orthorhombic Fe2PtNi5 intermetallic [#65], +1.5% biaxial strain in the (001) plane / DFT-PBEsol / theoretical bandgap 0.00 eV
cubic KLaHfTiO6 [#216] / r²SCANh / theoretical bandgap 3.71 eV
orthorhombic SrIrIn2 intermetallic [#63] / DFT-PBEsol / theoretical bandgap 0.00 eV
trigonal W2CrTe4Se2 [#156], spins alternating (0001) planes / DFT-HSE06 / theoretical bandgap 0.00 eV
orthorhombic CTe2 [#62] / HSE06+D3(BJ) / theoretical bandgap 1.21 eV
tetragonal ZrFe2In5 intermetallic [#139] / PBEsol+SOC / theoretical bandgap 0.00 eV
tetragonal Y2SiCrO8 [#82] / DFT-HSE06 / theoretical bandgap 1.97 eV
hexagonal TaC2 (tantalum carbide) [#191], on the lattice of TaB2 / DFT-HSE06 / theoretical bandgap 0.00 eV